Simulation summary

[DFT-r2SCAN] wurtzite Al0.67Sc0.33N doped with 4.17% Y on the cation sites, cell and ions relaxed to zero stress, one Al30Sc16Y2N48 SQS cell, single ferroelectric domain (remark: not checked against measurements): piezoelectric constant e33 = 2.51 C/m², piezoelectric constant e31 = -0.72 C/m², piezoelectric constant e15 = -0.24 C/m², piezoelectric constant e31,f of a clamped film = -2.36 C/m²
[DFT-r2SCAN] wurtzite AlN doped with 41.7% Sc on the cation sites, single-domain (0001) epitaxial film, +1% biaxial strain, alloy modeled by one Al28Sc20N48 SQS (remark: not checked against measurements; functionals disagree widely): piezoelectric constant e33 = 3.20 C/m²
[DFT (LDA)] wurtzite Al0.67Sc0.33N in which Ca replaces 4.17% of the cations and O replaces 4.17% of the anions, cell and ions relaxed to zero stress, one Al30Sc16Ca2N46O2 SQS cell, single ferroelectric domain (remark: not checked against measurements): piezoelectric constant e33 = 3.26 C/m², piezoelectric constant e31 = -0.88 C/m², piezoelectric constant e15 = -0.25 C/m², piezoelectric constant e31,f of a clamped film = -3.61 C/m²
[DFT (LDA)] (Be, Ti)-codoped w-AlN with Be on 8.33% and Ti on 8.33% of cation sites, cell and ions relaxed to zero stress, one Al40Be4Ti4N48 SQS cell, single ferroelectric domain (remark: not checked against measurements): piezoelectric constant e33 = 1.97 C/m², piezoelectric constant e31 = -0.61 C/m², piezoelectric constant e15 = -0.27 C/m², piezoelectric constant e31,f of a clamped film = -1.39 C/m²
[DFT (LDA)] polar Pca2₁ phase of HfO2 with 3.12 cat.% Be and compensating vacancies on 1.56% of O sites, 0 GPa, Hf31BeO63 quasirandom supercell, single configuration, single domain, 1-axis on the long axis, 3-axis on the polarization vector as defined from cubic fluorite (remark: not checked against measurements): piezoelectric constant e33 = -1.73 C/m², piezoelectric constant e31 = -1.21 C/m², piezoelectric constant e32 = -1.43 C/m², piezoelectric constant e15 = -0.08 C/m², piezoelectric constant e24 = 0.66 C/m²
[DFT-r2SCAN] polar Pca2₁ phase of Hf0.5Zr0.5O2 with 3.12 cat.% Mg and compensating vacancies on 1.56% of O sites, biaxially strained (-3%) (111) film, one Zr16Hf15MgO63 special quasi-random supercell, monodomain state, direction 1 the long axis and direction 3 the polar axis, with P measured from fluorite (remark: not checked against measurements): piezoelectric constant e33 = -1.95 C/m², piezoelectric constant e31 = -1.10 C/m², piezoelectric constant e32 = -1.82 C/m², piezoelectric constant e15 = -0.17 C/m², piezoelectric constant e24 = 0.79 C/m²
[r²SCAN+rVV10] Y,Sc-codoped polar orthorhombic (Pca2_1) HfO2 with Y on 3.12% and Sc on 3.12% of the cation sites and compensating vacancies on 1.56% of the O sites, 0 GPa, Hf30YScO63 quasirandom supercell, single configuration, single domain, 1-axis on the long axis, 3-axis on the polarization vector as defined from cubic fluorite (remark: not checked against measurements): piezoelectric constant e33 = -1.27 C/m², piezoelectric constant e31 = -1.36 C/m², piezoelectric constant e32 = -1.30 C/m², piezoelectric constant e15 = -0.19 C/m², piezoelectric constant e24 = 0.62 C/m²
[r²SCAN+rVV10] polar Pca2₁ phase of ZrO2 with 6.25 cat.% Ce, biaxially strained (+2%) (111) film, one Zr30Ce2O64 special quasi-random supercell, monodomain state, direction 1 the long axis and direction 3 the polar axis, with P measured from fluorite (remark: not checked against measurements): piezoelectric constant e33 = -1.67 C/m², piezoelectric constant e31 = -2.51 C/m², piezoelectric constant e32 = -2.15 C/m², piezoelectric constant e15 = -0.35 C/m², piezoelectric constant e24 = 0.77 C/m²
[DFT-HSE06] wurtzite Ga0.75Sc0.25N with B on 16.7% of the cation sites, stress-free, one quasi-random Ga28Sc12B8N48 cell, single domain (remark: not checked against measurements): piezoelectric constant e33 = 1.52 C/m², piezoelectric constant e31 = -0.58 C/m², piezoelectric constant e15 = -0.20 C/m², piezoelectric constant e31,f of a clamped film = -1.27 C/m²
[DFT-HSE06] polar orthorhombic (Pca21) ZrO2 with In on 6.25% of the cation sites and Nb on 6.25% of the cation sites, stress-free, one quasi-random Zr28In2Nb2O64 cell, single domain, axis 1 the long one and 3 along the polarization as counted from fluorite (remark: not checked against measurements): piezoelectric constant e33 = -1.54 C/m², piezoelectric constant e31 = -2.63 C/m², piezoelectric constant e32 = -1.91 C/m², piezoelectric constant e15 = -0.39 C/m², piezoelectric constant e24 = 0.66 C/m²
[DFT-PBEsol] polar Pca2₁ phase of Hf0.25Zr0.75O2 with 6.25 cat.% Ba and compensating vacancies on 3.12% of O sites, 0 GPa, Zr23Hf7Ba2O62 quasirandom supercell, single configuration, single domain, 1-axis on the long axis, 3-axis on the polarization vector as defined from cubic fluorite (remark: not checked against measurements): piezoelectric constant e33 = -1.59 C/m², piezoelectric constant e31 = -1.50 C/m², piezoelectric constant e32 = -2.07 C/m², piezoelectric constant e15 = -0.35 C/m², piezoelectric constant e24 = 0.53 C/m²
[DFT-r2SCAN] wurtzite AlN doped with 16.7% Y on the cation sites, single-domain (0001) epitaxial film, 0% biaxial strain, alloy modeled by one Al40Y8N48 SQS (remark: not checked against measurements): piezoelectric constant e33 = 1.74 C/m², piezoelectric constant e31 = -0.72 C/m², piezoelectric constant e15 = -0.38 C/m², piezoelectric constant e31,f of a clamped film = -1.41 C/m²